Computed values

Calculations on an In atom (bonded to 6 O; 3.46 Å from the defect) at an O vacancy holding two H (charge +2; as one H on metal and a hydroxyl; the missing O was bonded to 2 In and 1 Ga; nearest metals In at 2.0 Å, In at 2.1 Å, Ga at 2.8 Å, Ga at 3.0 Å and Ga at 3.4 Å) in non-crystalline In–Ga–Zn oxide with [In]:[Ga]:[Zn] = 3:2:1 with r²SCAN (remark: not checked against measurements; a learned potential made the glass; without the cell's charged background, about 0.2 eV higher per unit of positive charge; with the core hole its sign may differ) yield an initial-state In 1s binding-energy shift (relative to its element's mean in the defect-free film) of -0.40 eV and an initial-state In 1s binding-energy shift (relative to the same atom without the defect) of 0.00 eV.
With r²SCAN, we obtain for an In atom (bonded to 5 O; 3.45 Å from the defect) at interstitial H (charge +1; as a hydroxyl; nearest metals In at 2.6 Å, In at 2.6 Å, In at 2.6 Å, In at 2.8 Å and In at 3.4 Å) in amorphous In-Zn oxide (In:Zn = 5:1) (remark: not checked against measurements; a learned potential made the glass; without the cell's charged background, about 0.2 eV higher per unit of positive charge; with the core hole its sign may differ) an initial-state In 1s binding-energy shift (relative to its element's mean in the defect-free film) of -0.37 eV and an initial-state In 1s binding-energy shift (relative to the same atom without the defect) of 0.05 eV.
Calculations on an In atom (bonded to 6 O; to 7 O without the defect; 2.41 Å from the defect) at an O vacancy holding two H (charge +2; as one H on metal and a hydroxyl; the missing O was bonded to 1 In and 2 Ga; nearest metals Ga at 2.0 Å, Ga at 2.1 Å, In at 2.4 Å, In at 3.0 Å and Ga at 3.7 Å) in amorphous InGaO_x (In/Ga = 2/1) with r²SCAN (remark: not checked against measurements; a learned potential made the glass; without the cell's charged background, about 0.2 eV higher per unit of positive charge; with the core hole its sign may differ) yield an initial-state In 1s binding-energy shift (relative to its element's mean in the defect-free film) of 0.46 eV and an initial-state In 1s binding-energy shift (relative to the same atom without the defect) of 0.42 eV.
Calculations on an In atom (bonded to 5 O; 3.10 Å from the defect) at an O vacancy with one H 2.6 Å away (charge -1; as H on metal; the missing O was bonded to 2 In and 1 Ga; the metals nearest to the vacant site are Ga at 1.6 Å, In at 1.9 Å, In at 2.0 Å, Ga at 3.6 Å and In at 3.7 Å) in amorphous InGaO_x (In/Ga = 1/1) with r²SCAN (remark: not checked against measurements; a learned potential made the glass; metals trap two of the electrons, and in HSE06 such forms are almost never as stable as charge +1; without the cell's charged background, about 0.2 eV higher per unit of positive charge; with the core hole its sign may differ) yield an initial-state In 1s binding-energy shift (relative to its element's mean in the defect-free film) of -0.05 eV and an initial-state In 1s binding-energy shift (relative to the same atom without the defect) of -0.14 eV.
Calculations on an In atom (neighbours O at 2.10, 2.15, 2.19, 2.29, 2.31 and 2.37 Å; nearest metal In at 3.32 Å) in non-crystalline In–Ga–Zn oxide with [In]:[Ga]:[Zn] = 10:1:1 (defect-free quenched configuration #6) with r²SCAN (remark: not checked against measurements; a learned potential made the glass) yield an initial-state In 1s binding-energy shift (relative to its element's mean in the defect-free film) of 0.15 eV.
Calculations on an In atom (bonded to 5 O; 3.14 Å from the defect) at interstitial H (charge +1; as a hydroxyl; nearest metals In at 2.6 Å, In at 2.7 Å, In at 3.0 Å, In at 3.1 Å and In at 3.1 Å) in amorphous InZnO_x (In/Zn = 2/1) with r²SCAN (remark: not checked against measurements; a learned potential made the glass; includes a lasting rearrangement of the glass; without the cell's charged background, about 0.2 eV higher per unit of positive charge; with the core hole its sign may differ) yield an initial-state In 1s binding-energy shift (relative to its element's mean in the defect-free film) of -0.18 eV and an initial-state In 1s binding-energy shift (relative to the same atom without the defect) of 0.11 eV.